Task: estimate the r2SCAN+rVV10 result for InRuAs2 [P-3m1].
Answer: formation energy from the elements -0.12 eV per atom

Task: estimate the r2SCAN result for ZnHfSr2 [P4/nmm].
Answer: formation energy from the elements -0.11 eV per atom

Task: estimate the r2SCAN+U result for Nb2VO6 [P42/mnm].
Answer: formation energy from the elements -2.87 eV per atom

Q: What does r2SCAN give for GaLaSr2S5 [Pna2_1]?
A: The formation energy from the elements is -2.01 eV per atom.

Q: What does r2SCAN give for Ir2GaFe3O9 [P6_3/mcm]?
A: The formation energy from the elements is -1.34 eV per atom.

Task: estimate the r2SCAN result for Tc3Nb4TiSr4K4O24 [P-43m].
Answer: formation energy from the elements -2.73 eV per atom

Q: What does r2SCAN give for Cu5O4F [C2/c]?
A: The formation energy from the elements is -0.82 eV per atom.

Task: estimate the r2SCAN result for Ca2Cu2Te3 [C2/m] (no spin).
Answer: formation energy from the elements -1.11 eV per atom

Task: estimate the r2SCAN+rVV10 result for Pt2Y2Te5 [C2/m] (no spin).
Answer: formation energy from the elements -1.00 eV per atom

Q: What does r2SCAN give for Ti3Pt [Pm-3n]?
A: The formation energy from the elements is -0.69 eV per atom.

Q: What does r2SCAN give for V3C2 [C2/m]?
A: The formation energy from the elements is -0.59 eV per atom.

Task: estimate the r2SCAN result for InSi6 [R3].
Answer: formation energy from the elements 0.17 eV per atom

Q: What does r2SCAN+rVV10 give for Bi5Ga3 [C2/m]?
A: The formation energy from the elements is 0.03 eV per atom.

Task: estimate the r2SCAN+U result for MnYSr2O5 [P-42_1m].
Answer: formation energy from the elements -3.04 eV per atom

Task: estimate the r2SCAN+rVV10 result for Hf2SnO6 [P21/c].
Answer: formation energy from the elements -3.19 eV per atom

Q: What does optB86b-vdW give for CuBi [P21/c]?
A: The formation energy from the elements is 0.08 eV per atom.

Task: estimate the r2SCAN result for SiO2 [C2/m].
Answer: formation energy from the elements -2.73 eV per atom
When SiO2 (alpha quartz, P3121) is measured, the formation enthalpy is -910.94 kJ/mol.

Task: estimate the r2SCAN+rVV10 result for NiCu3S5 [Cmcm].
Answer: formation energy from the elements -0.29 eV per atom

Task: estimate the r2SCAN result for Cu2O3 [Cmmm].
Answer: formation energy from the elements -0.55 eV per atom

Task: estimate the r2SCAN+rVV10 result for PtSi2As4 [R3].
Answer: formation energy from the elements -0.30 eV per atom

Q: What does r2SCAN+rVV10 give for Mg3BiO5 [P-1]?
A: The formation energy from the elements is -2.35 eV per atom.

Task: estimate the r2SCAN result for CdCo4Zr [F-43m].
Answer: formation energy from the elements -0.11 eV per atom

Task: estimate the r2SCAN+U result for Ba2NiPdO5 [P21/c].
Answer: formation energy from the elements -1.87 eV per atom

Q: What does r2SCAN give for Sr3MoTe5 [Pma2]?
A: The formation energy from the elements is -1.40 eV per atom.

Task: estimate the r2SCAN+U result for NiCu4O5 [C2/c].
Answer: formation energy from the elements -0.87 eV per atom

Q: What does r2SCAN give for Mn2HfC2 [P-3m1]?
A: The formation energy from the elements is -0.36 eV per atom.

Q: What does r2SCAN give for ZnCdMgO3 [Cmc2_1]?
A: The formation energy from the elements is -1.90 eV per atom.

Task: estimate the r2SCAN+rVV10 result for TiLaSbS6 [Cmc2_1] (no spin).
Answer: formation energy from the elements -1.22 eV per atom

Task: estimate the r2SCAN+rVV10 result for Hg2Cu2O5 [P-1].
Answer: formation energy from the elements -0.52 eV per atom

Task: estimate the r2SCAN result for Ba4CuO4 [I4/mmm] (no spin).
Answer: formation energy from the elements -2.42 eV per atom

Task: estimate the r2SCAN+rVV10 result for Ge5Te3 [R-3m].
Answer: formation energy from the elements 0.04 eV per atom

Q: What does r2SCAN+U give for Y2NiO5 [C2/m]?
A: The formation energy from the elements is -2.77 eV per atom.